First-principles data

Within MACE-MPA-0 (machine-learned potential), monoclinic In4Al4P3As5 [Cm] (remark: without LO-TO splitting) is found to have a highest phonon wavenumber at q = 0 (without LO–TO splitting) of 383 cm-1.
Within PBEsol, orthorhombic Zn2Sn2SSe2Te [Pmm2] is found to have a D(E) averaged from about 0.2 eV below to about 0.2 eV above EF of 0.252 states/eV per atom.
Within LDA, orthorhombic Mg2NiN2 [Fmmm] (remark: doubtful: it includes the strain energy of another functional's geometry) is found to have a formation enthalpy of -0.63 eV per atom.
trigonal Cs6OPo2 [P-3m1] was studied in r²SCAN+D3(BJ)-ATM (remark: without LO-TO splitting), where its highest phonon wavenumber at q = 0 (without LO–TO splitting) equals 218 cm-1.
Within PBEsol, GaHI [Immm] is found to have a direction-averaged hole mass mh (harmonic mean) of 0.306 mₑ.
orthorhombic IrPtGeSi [Pmn21] was studied in PBEsol, where its bulk modulus equals 205 GPa.
triclinic ScAsS2 [P1] was studied in r2SCAN, where its min. optical phonon freq. at Γ (imag. as negative) equals 72.07 cm-1, its one-third of the trace of the high-frequency dielectric tensor equals 7.141 and its polarization-averaged long-wavelength refractive index equals 2.672.
Ca4Al3CoO10 [C2] was studied in r2SCAN, where its mean Al–neighbor distance (4 nearest neighbors) equals 1.808 Å and its mean Co–neighbor distance (4 nearest neighbors) equals 1.881 Å.
Within HSE06, ZrCo2Si2 [I4/mmm] (remark: doubtful: it includes the strain energy of another functional's geometry) is found to have a formation enthalpy of -0.68 eV per atom.
Within r²SCAN50, trigonal InGa2Al3Sb6 [P3m1] (-2% biaxial strain in the (11-20) plane) is found to have a calculated energy band gap of 2.77 eV.
rhombohedral VB3 [R-3m] was studied in PBEsol+DMFT, where its largest paramagnetic-state d-shell local moment at long times equals 0.101 μB, its highest instantaneous on-site magnetic moment of the d electrons equals 1.742 μB and its quasiparticle mass renormalization equals 1.101.
Within r2SCAN, trigonal Mg2HgZn5Se8 [P3m1] (+3% uniaxial strain along [11-20]) is found to have an energy relative to the unstrained structure of 4.147 meV per atom and a uniaxial normal stress (compression negative) of 1.793 GPa.